Calculated properties

HfZr₂N₃ (I4/mmm)
functional: r2SCAN
density of electronic states g(E) within roughly 0.2 eV on either side of the Fermi level: 0.305 states/eV per atom

NbMoSe₃Te (P3m1), -1.6% equibiaxial strain in (0001)
functional: r2SCAN
density of electronic states g(E) within roughly 0.2 eV on either side of the Fermi level: 0.748 states/eV per atom

TaSi₃C₂Ge₂ (P3m1)
functional: PBE
density of electronic states g(E) within roughly 0.2 eV on either side of the Fermi level: 0.369 states/eV per atom

AuGaSeTe (R3m), +0.5% biaxial strain in the (0001) plane
functional: PBEsol
density of electronic states g(E) within roughly 0.2 eV on either side of the Fermi level: 0.189 states/eV per atom
mean Fermi velocity ⟨v_F⟩: 3.929 10⁵ m/s
E_strained − E_unstrained: 0.507 meV per atom
direction-averaged in-plane stress σ_ip (positive for tension): 0.651 GPa

TaMoCSi (R3m), +1.6% equibiaxial strain in (0001)
functional: r2SCAN
density of electronic states g(E) within roughly 0.2 eV on either side of the Fermi level: 0.763 states/eV per atom
mean Fermi velocity ⟨v_F⟩: 3.814 10⁵ m/s
E_strained − E_unstrained: 3.566 meV per atom
direction-averaged in-plane stress σ_ip (positive for tension): 2.678 GPa

CoRh4Al5 (P4/m), at 10 GPa
functional: PBE
density of electronic states g(E) within roughly 0.2 eV on either side of the Fermi level: 0.274 states/eV per atom

Cs2CuBiCl6 (P4/mmm)
functional: revPBE+D3(BJ)
remark: doubtful
density of electronic states g(E) within roughly 0.2 eV on either side of the Fermi level: 0.173 states/eV per atom

MoNbN₂ (P6̄m2)
functional: r2SCAN
density of electronic states g(E) within roughly 0.2 eV on either side of the Fermi level: 0.458 states/eV per atom
mean Fermi velocity ⟨v_F⟩: 4.003 10⁵ m/s